{"compound": "rhombohedral Cr2 O11 Ru2", "space_group": "R32", "method": "r²SCAN+U+rVV10", "cell volume per atom [Å3/atom]": 12.8}
{"compound": "orthorhombic B4 C1", "space_group": "Cmc21", "expt.": "B4 C1 (R-3m): density 2.51 g/cm³ (ceramic, sintered), cohesive energy 3020 kJ/mol", "method": "r2SCAN meta-GGA", "volumetric mass density [g/cm^3]": 2.54, "E_compound − E_competing phases [meV/atom]": 9, "cohesive energy [eV/atom]": 6.59}
{"compound": "hexagonal C4 Os1 Re4 W1", "space_group": "P-6m2", "method": "r2SCAN meta-GGA", "G [GPa]": 267, "Young modulus [GPa]": 661}
{"compound": "triclinic Ni1 Sc2 Se5", "space_group": "P1", "method": "r²SCAN+rVV10", "theoretical min. direct gap [eV]": 0.80}
{"compound": "HfNbFe3Al", "space_group": "R3m", "method": "DFT (PBEsol)", "remark": "the magnetic order is undecided", "magnetic moment [μB per atom]": 0.00}
{"compound": "CaCr2Te4", "space_group": "Fd-3m", "method": "r²SCAN+rVV10", "cell volume per atom [Å3/atom]": 30.5}
{"compound": "monoclinic Os1 Pr1 Te4 Tm4", "space_group": "Cm", "method": "r²SCAN+rVV10", "remark": "4f moments left out; the magnetic order is undecided", "magnetic moment [μB per atom]": 0.09}
{"compound": "WMoN4", "space_group": "Pmma", "method": "r2SCAN meta-GGA", "magnetic moment [μB per atom]": 0.00}
{"compound": "monoclinic Bi2 Sb2 Se5 Te1", "space_group": "Pm", "method": "r²SCAN+rVV10", "G [GPa]": 20, "Young modulus [GPa]": 50}
{"compound": "monoclinic Ba2 Sb2 Te5", "space_group": "P21/c", "method": "r2SCAN meta-GGA", "volumetric mass density [g/cm^3]": 5.55, "E_compound − E_competing phases [meV/atom]": 9, "cohesive energy [eV/atom]": 3.28}
{"compound": "tetragonal C9 Co2 Li1 Ti9", "space_group": "P4/mmm", "method": "r2SCAN meta-GGA", "theoretical VBM–CBM gap [eV]": 0.00}
{"compound": "rhombohedral Bi2 Ir1 Te6 V1", "space_group": "R-3m", "method": "r²SCAN+rVV10", "remark": "the magnetic order is undecided", "maximum magnetic moment on an individual atom [μB]": 2.60, "spontaneous magnetization [T]": 0.12, "absolute spin polarisation at the Fermi level [%]": 40, "energy by which FM order is favored over the best competing order [meV per magnetic atom]": 0.0}
{"compound": "orthorhombic H4 Nd1 Pd3", "space_group": "Imm2", "method": "r²SCAN+rVV10", "volumetric mass density [g/cm^3]": 8.91, "E_compound − E_competing phases [meV/atom]": -17, "Fermi-level density of states [per eV per atom]": 0.22}
{"compound": "hexagonal Ni1 P1 Sc1", "space_group": "P-6m2", "method": "r2SCAN meta-GGA", "cell volume per atom [Å3/atom]": 14.8}
{"compound": "monoclinic S2 Se1 Ti2", "space_group": "Cc", "method": "r²SCAN+rVV10", "cell volume per atom [Å3/atom]": 18.2}
{"compound": "rhombohedral In1 Mg2 O6 Ru1", "space_group": "R3", "method": "r2SCAN meta-GGA", "G [GPa]": 82, "Young modulus [GPa]": 213}
{"compound": "triclinic As1 Au1 C1", "space_group": "P-1", "method": "r²SCAN+rVV10", "enthalpy of formation [eV/atom]": 0.06}
{"compound": "Ti3Si", "space_group": "P42/n", "method": "DFT (PBEsol)", "volumetric mass density [g/cm^3]": 4.50, "E_compound − E_competing phases [meV/atom]": 27, "Fermi-level density of states [per eV per atom]": 1.10}
{"compound": "tetragonal ordered NiTe0.5S0.5", "space_group": "P4/nmm", "method": "r²SCAN+rVV10", "magnetic moment [μB per atom]": 0.00}
{"compound": "InGe3N3", "space_group": "P63mc", "method": "r2SCAN meta-GGA", "volumetric mass density [g/cm^3]": 6.37, "E_compound − E_competing phases [meV/atom]": 181, "cohesive energy [eV/atom]": 4.00, "Fermi-level density of states [per eV per atom]": 0.14}
{"compound": "monoclinic Pd1 Te4", "space_group": "P2/m", "method": "r²SCAN+rVV10", "magnetic moment [μB per atom]": 0.00}
{"compound": "LaFeCoP2", "space_group": "I-4m2", "method": "DFT (PBEsol)", "theoretical VBM–CBM gap [eV]": 0.00}
{"compound": "In3WO6", "space_group": "P-1", "method": "r²SCAN+rVV10", "magnetic moment [μB per atom]": 0.00}
{"compound": "trigonal Ga3 P2 Rh1", "space_group": "P3m1", "method": "r²SCAN+rVV10", "volumetric mass density [g/cm^3]": 5.61, "E_compound − E_competing phases [meV/atom]": 73, "cohesive energy [eV/atom]": 4.19, "Fermi-level density of states [per eV per atom]": 0.08}
{"compound": "alpha-As2Te3", "space_group": "C2/m", "system": "(40-1) surface", "method": "r2SCAN meta-GGA", "γ_surf [J m-2]": 0.11}
{"compound": "SrCaVWO6", "space_group": "P-1", "system": "(010) surface", "method": "r2SCAN meta-GGA", "γ_surf [J m-2]": 1.41}
{"compound": "orthorhombic Ir1 O6 Sn2", "space_group": "Pbcn", "method": "r²SCAN+rVV10", "maximum magnetic moment on an individual atom [μB]": 0.41, "spontaneous magnetization [T]": 0.00, "energy by which FM order is favored over the best competing order [meV per magnetic atom]": -16}
{"compound": "tetragonal Co3 Ga2", "space_group": "P4/mmm", "method": "r²SCAN+rVV10", "cell volume per atom [Å3/atom]": 11.5}
{"compound": "monoclinic O1 Se1 V1", "space_group": "C2/m", "method": "r²SCAN+rVV10", "volumetric mass density [g/cm^3]": 5.10, "E_compound − E_competing phases [meV/atom]": 103, "cohesive energy [eV/atom]": 5.19, "Fermi-level density of states [per eV per atom]": 0.27}
{"compound": "rhombohedral Cd1 Sb1", "space_group": "R-3m", "expt.": "Cd1 Sb1 (Pbca): formation enthalpy -14.39 kJ/mol", "method": "r²SCAN+D4", "enthalpy of formation [eV/atom]": 0.00}
{"compound": "tetragonal O9 Sr1 V4", "space_group": "P4/n", "method": "r²SCAN+U", "enthalpy of formation [eV/atom]": -2.65}
{"compound": "Sr2MgAlN3", "space_group": "P41", "method": "r2SCAN meta-GGA", "magnetic moment [μB per atom]": 0.00}